DFT results

According to rev-vdW-DF2, Co(CH3CH(CH3)NCHCNCH(CH3)CH3) adsorbed on Co/Si-terminated CoSi(100) has a d_min(Co–Si), adsorbate Co to surface Si of 2.16 Å, a shortest bond from adsorbate Co to surface Co of 2.49 Å, a d_min(N–Si), adsorbate N to surface Si of 1.82 Å, a d_min(N–Co), adsorbate N to surface Co of 2.01 Å, a d_min(C–Co), adsorbate C to surface Co of 1.97 Å and a r_max(C–C), adsorbate-internal bonds of 1.53 Å.

At the DFT (LDA) level, the perovskite phase of BaTiO₃ ((001) film at +1% biaxial strain, space group Amm2) (remark: not checked against measurements) shows a deformation energy vs. the unstressed lattice of 5.8 meV per formula unit and a mean biaxial stress (negative if compressive) of 1.6 GPa.

At the ωB97X-D3(BJ) level, gaseous SiH3(SH)⁻ (doublet, anion of: (sulfanyl)silane) (remark: the ion is at best metastable) shows a max Hirshfeld ρ_spin (one lone H on the central Si) of 0.12 and a Hirshfeld spin population on the sulfanyl ligand of 0.28.

At the B3LYP-D4/C-PCM with no outer waters level, the water-solvated [ReO₂F₃(HF)] complex (distorted octahedral coordination, spin singlet) shows a minimum Re–F bond length of 1.875 Å, a longest Re–F bond length of 1.913 Å, a bond length from Re to HF of 2.532 Å, a shortest bond length from Re to oxo of 1.673 Å and a longest bond length from Re to oxo of 1.691 Å.

According to hybrid DFT (HSE06), interstitial Ta in monoclinic HfO2 [P21/c] (net spin 1 μB at charge 0 and 0 μB at charge -1) (remark: such values missed their lab check) has an E_rel (q = 0, from the q = -1 geometry) of 0.63 eV, a Huang–Rhys factor in charge state 0, starting from the geometry of charge state -1 of 17, a ħω_eff, charge state q = 0, along the 0/-1 configuration coordinate of 26 meV, an E_rel (q = -1, from the q = 0 geometry) of 0.61 eV, a Huang–Rhys factor in charge state -1, starting from the geometry of charge state 0 of 16 and a ħω_eff, charge state q = -1, along the 0/-1 configuration coordinate of 25 meV.

At the ωB97X-D3(BJ) level, gaseous HOBr⁺ (doublet, cation of: hypobromous acid) shows an O–H separation of 0.985 Å, an O–Br separation of 1.709 Å and a Br-O-H bond angle of 110 deg.

According to LAK + Landauer transport, Mg at the Σ3 (111)[1-10] symmetric tilt grain boundary in bcc Mo (substituting for Mo, 2.91 solute atoms per nm²) (remark: the same calculation in r2SCAN missed its lab check on pure metals' clean boundaries; the functionals differ widely on the added resistance; may not be converged) has a solute-induced increase in specific grain boundary resistance of 0.204 fΩ m², an AR of 1.01 fΩ m², an average electron reflection coefficient of 54.0 % and a conductance per area from the Landauer formula of 0.5344 ×10¹⁵ S/m².

At the HISS level, an O vacancy in amorphous In-Ga-Zn oxide (In:Ga:Zn = 4:2:3) (168-atom sample no. 3) (remark: a learned potential made the glass; not checked against measurements; corrected for the glass's own relaxation) shows a long-range migration barrier from the lowest-energy site, charge state +2 of 1.81 eV.

According to HSE06 on r²SCAN geometries, an O atom (bonded to 4 In; 3.52 Å from the defect) at an O vacancy holding two H (charge +2; as one H on metal and a hydroxyl; the missing O was bonded to 2 In and 2 Zn; nearest metals Zn at 1.8 Å, In at 2.1 Å, In at 2.4 Å, Zn at 3.0 Å and Ga at 3.4 Å) in amorphous In-Ga-Zn-O (In:Ga:Zn = 1:1:2) (remark: such values missed their lab check; a learned potential made the glass) has a ¹⁷O quadrupolar coupling constant C_Q of -2.03 MHz.

At the rev-vdW-DF2 on r²SCAN+rVV10 geometries level, lone yttrium atom on a free-standing one-layer 1H-MoTe₂ membrane with one vacant Te column (two Te atoms missing) (remark: not checked against measurements; leaving the opening costs more) shows an energy barrier for passing through the monolayer from its lowest-energy site of 0.91 eV.

According to ωB97X-D3(BJ), the reactant complex of the gas-phase ligand exchange Ir(acac)(CO)2 + AlH3 → IrH(CO)2 + AlH2(acac) (singlet; acac: acetylacetonate) has a r(Al–O) for the bond made in the reaction of 1.98 Å and a MBO of the Al–O bond that forms in the reaction of 0.41.

According to RPBE, an individual ruthenium atom adsorbed on Ta(110) with 1/4 ML of ruthenium embedded in the first atomic layer (remark: not checked against measurements; the added element's arrangement is assumed) has a lowest hopping diffusion barrier of 0.745 eV and an adatom–substrate atom exchange barrier of 0.796 eV.